TaRhPtMn (I-4m2) was studied in DFT (PBEsol), where its density of states within about 0.4 eV of the Fermi level equals 0.724 states/eV per atom, its shear modulus (Hill average) equals 120.4 GPa, its Young's modulus (Hill average) equals 308.8 GPa, its highest zone-centre vibration of the computed cell equals 234.6 cm⁻¹, its largest spin moment on one atom equals 2.803 μB and its Poisson's ratio (Hill average) equals 0.282.
CaGe2As2 (C2/m) was studied in DFT (LDA), where its density of states within about 0.4 eV of the Fermi level equals 0.088 states/eV per atom and its highest zone-centre vibration of the computed cell equals 230.1 cm⁻¹.
Within HSE06+D3(BJ), Hf3TaS6TeSe (Cm) is found to have a density of states within about 0.4 eV of the Fermi level of 0.281 states/eV per atom and an energy of mixing from Hf3TaS6Se2 and Hf3TaS6Te2 in the C2/m structure of 2.817 meV/atom.
Within vdW-DF3-opt2, InGa5P3Bi3 (P3m1) is found to have a density of states within about 0.4 eV of the Fermi level of 0.230 states/eV per atom.
Fe2Pd3Zn (P4/mmm) was studied in LDA (VWN), where its density of states within about 0.4 eV of the Fermi level equals 0.686 states/eV per atom, its spin polarisation near the Fermi level equals -56.20 % and its largest spin moment on one atom equals 2.975 μB.
Within optPBE-vdW, Cr3WSb8 (P422) (-2.4% biaxial strain in the (110) plane) is found to have a density of states within about 0.4 eV of the Fermi level of 0.659 states/eV per atom, a spin polarisation near the Fermi level of 29.46 %, a largest spin moment on one atom of 2.874 μB, an energy relative to the unstrained cell of 14.25 meV/atom and a mean in-plane stress, positive in tension of -4.523 GPa.
AlB2-type TiB2 (P6/mmm) was studied in optPBE-vdW, where its density of states within about 0.4 eV of the Fermi level equals 0.151 states/eV per atom, its Drude plasma energy (mean over directions) equals 3.526 eV, its Drude plasma energy (in the basal plane) equals 3.619 eV, its resistivity times mean free path, ρλ (mean over directions) equals 23.46 10⁻¹⁶ Ω m², its resistivity times mean free path, ρλ (in the basal plane) equals 21.47 10⁻¹⁶ Ω m² and its resistivity times mean free path, ρλ (along c) equals 28.79 10⁻¹⁶ Ω m².
NiAs-type PtSn was studied in DFT (r2SCAN), where its density of states within about 0.4 eV of the Fermi level equals 0.361 states/eV per atom.
Rh3Pt3Au2Zn4 (I4/mmm) (-2.4% uniaxial strain along [001], other dimensions held) was studied in DFT (PBEsol), where its density of states within about 0.4 eV of the Fermi level equals 0.699 states/eV per atom, its energy relative to the unstrained cell equals 6.315 meV/atom and its uniaxial stress, positive in tension equals -6.059 GPa.
Ca2RuGa3 (R-3m) was studied in r2SCAN+SOC, where its density of states within about 0.4 eV of the Fermi level equals 0.554 states/eV per atom.
Within DFT (r2SCAN), YScHf2Ag2 (P-1) is found to have a density of states within about 0.4 eV of the Fermi level of 0.796 states/eV per atom, a highest zone-centre vibration of the computed cell of 213.0 cm⁻¹ and an energy of mixing from ScHfAg and YHfAg in the Cmcm structure of 10.88 meV/atom.
FeIr3 (P4/mmm) (+0.75% biaxial strain in the (001) plane) was studied in BEEF-vdW, where its density of states within about 0.4 eV of the Fermi level equals 1.118 states/eV per atom, its largest spin moment on one atom equals 2.743 μB, its energy relative to the unstrained cell equals 2.113 meV/atom and its mean in-plane stress, positive in tension equals 3.158 GPa.
Pt6Cd3Ag (Pm) was studied in WC, where its density of states within about 0.4 eV of the Fermi level equals 0.548 states/eV per atom.
Within rev-vdW-DF2, Mn3PtC (P-4m2) (on the lattice of Mn3PtN) is found to have a density of states within about 0.4 eV of the Fermi level of 0.775 states/eV per atom and a largest spin moment on one atom of 2.437 μB.
Within DFT (LDA), Pt10SnGe (P-1) is found to have a density of states within about 0.4 eV of the Fermi level of 0.826 states/eV per atom.
Lu2PdPtP2 (Cm) was studied in HSE12s, where its density of states within about 0.4 eV of the Fermi level equals 0.289 states/eV per atom and its energy of mixing from LuPtP and LuPdP in the P-6m2 structure equals 0.606 meV/atom.